Calculated properties

Crystal  Case  Method  Remark  Size of the quadrupole coupling C_Q of ⁷¹Ga (mean over 12 sites where that is Ga) [MHz]  Size of the quadrupole coupling C_Q of ⁷¹Ga (lowest of 12 sites where that is Ga) [MHz]  Size of the quadrupole coupling C_Q of ⁷¹Ga (highest of 12 sites where that is Ga) [MHz]  Scatter (1σ) of the size of the quadrupole coupling C_Q of ⁷¹Ga (over 12 sites where that is Ga) [MHz]  Size of the quadrupole coupling C_Q of ⁷¹Ga (mean over the 9 sites where it's bonded to 4 O) [MHz]  Size of the quadrupole coupling C_Q of ⁷¹Ga (mean over the 3 sites where it's bonded to 5 O) [MHz]
amorphous InGaZnO4 (cooled at 270 K/ps)  metal atom (of those within 4 Å) whose 1s level changes most at interstitial H (charge +1)  LAK on r2SCAN geometries  such values missed their lab check; a learned potential made the glass; some sites include a lasting rearrangement of the glass  17.9  6.9  28.6  6.5  17.0  20.4